compound  symmetry  case  method  remark  result
rhombohedral AlBa2Pt  R3m, No. 160  (11-20) surface plane, 8.9 Å film  HSEsol  -  theoretical band gap 0.00 eV
tetragonal PdV  P4/nmm, No. 129  (001) surface plane, 11.9 Å film  r2SCAN  -  surface energy 1.75 J/m²
trigonal Mn2O6Pb  P-31m, No. 162  -  HSE06  not the ground state  largest spin moment on one atom 2.688 μB
Pd3B  P6322  -  TM  -  formation energy -0.23 eV per atom
monoclinic IMgSbSe2  C2/m, No. 12  -  PET-OMat-S (machine-learned potential)  without LO-TO splitting  highest zone-center phonon 254 cm⁻¹
tetragonal anhydrous lithium hydroxide  P4/nmm, No. 129  neutral oxygen self-interstitial (O_i), 48-atom cell  DSH  -  theoretical widest gap near the Fermi level 9.032 eV; theoretical gap between filled and empty levels 9.032 eV
FeCo5Al6  Cmmm  (010) surface, 6.0 Å film  r2SCAN  -  magnetic moment 0.48 μB per atom
tetragonal BaPPd  I4_1md, No. 109  -  r2SCAN  -  density of states within about 0.2 eV of the Fermi level 0.572 states/eV per atom